DFT results

Sc<sub>2</sub>TiPtN [P4/mmm]
functional: r²SCAN
volume-normalized absorption cross section of a small nanosphere in water (400–700 nm): 15 μm²/μm³
volume-normalized absorption cross section of a small nanosphere in water (700–1350 nm): 8.1 μm²/μm³

Cs<sub>3</sub>NaAg<sub>2</sub>H<sub>6</sub> [P-3m1]
functional: r²SCAN
principal EFG component V<sub>zz</sub> at the Na site: -0.018 ×10²¹ V/m²
η<sub>Q</sub>(Na): 0.00
Na quadrupolar coupling magnitude: 0.045 MHz
highest Na NQR frequency: 0.022 MHz
principal EFG component V<sub>zz</sub> at the Ag site: 35.0 ×10²¹ V/m²
η<sub>Q</sub>(Ag): 0.00

SnHPO<sub>3</sub> [Cc]
functional: r2SCAN+rVV10
elastic tensor component C<sub>46</sub>: -0.7 GPa

TiCuAu<sub>4</sub> [Pmmm]
functional: r²SCAN
formation energy: -0.2 eV per atom

La<sub>2</sub>Pt<sub>3</sub> [Cmce]
functional: r²SCAN
reflectance dip wavelength: 630 nm
R<sub>min</sub> at the reflectivity dip: 45 %

BaPdO3 [C2/m]
functional: r²SCAN
r²SCAN bandgap excluding SOC: 1.09 eV

Zr<sub>3</sub>Pt<sub>3</sub>Sb<sub>4</sub> [I-43d]
functional: r²SCAN
4d orbital population per Zr atom (occupied states): 3.0
mean energy of the filled zirconium 4d states measured from the valence band edge: -2.30 eV
5d orbital population per Pt atom (occupied states): 9.0
mean energy of the filled platinum 5d states measured from the valence band edge: -3.94 eV
5s orbital population per Sb atom (occupied states): 1.6
mean energy of the filled antimony 5s states measured from the valence band edge: -9.60 eV

Zr<sub>3</sub>Cu [Imm2]
functional: r²SCAN
volume-normalized absorption cross section of a small nanosphere in water (400–700 nm): 14 μm²/μm³
volume-normalized absorption cross section of a small nanosphere in water (700–1350 nm): 4.0 μm²/μm³

La2CuRuO6 [P-1]
functional: r2SCAN+U
total magnetic moment per atom: 0.0 μB/atom

NaPdPS<sub>4</sub> [I4/mcm]
functional: r²SCAN
B/G: 1.76
longitudinal sound velocity: 3.79 km s⁻¹
v<sub>t</sub>: 2.15 km s⁻¹
average sound velocity: 2.39 km s⁻¹
Debye characteristic temperature: 248 K
minimal lattice thermal conductivity (k<sub>min</sub>): 0.54 W m⁻¹ K⁻¹

TiZnAl<sub>6</sub> [P4/mmm]
functional: r²SCAN
formation energy: -0.2 eV per atom

MgMnGe<sub>2</sub>O<sub>6</sub> [P2<sub>1</sub>/c]
functional: r2SCAN+U shifted to the HSE06 gap
zero-frequency electronic refractive index: 1.79
electronic dielectric constant: 3.21
refractive index at a wavelength of 589 nm: 1.82
long-wavelength birefringence: 0.023
birefringence (λ = 589 nm): 0.022
Abbe value: 34